1. Hf1 Se6 Ti1 V1 (Cm, no. 8), -3% uniaxial strain along [010]: r2SCAN+D3(BJ) maximum first-shell Hf–neighbour separation r_max 2.667 Å, average transverse strain 0.833 %
2. C20H16Br4FeS8Se8 (P-1, no. 2), +1% uniaxial strain along [010]: SOGGA density of states within about 0.4 eV of the Fermi energy 0.128 states/eV per atom, spin polarization around the Fermi energy -43.46 %, highest spin magnetic moment among all atomic sites 3.611 Bohr magnetons
3. Ca1 Hf1 N2 O8 (P-3, no. 147): HSE (remark: doubtful: it includes the strain energy of another functional's geometry) ΔHf -1.3 eV per atom
4. CdFeC2O6 (R-3): r²SCAN ΔHf -1.5 eV per atom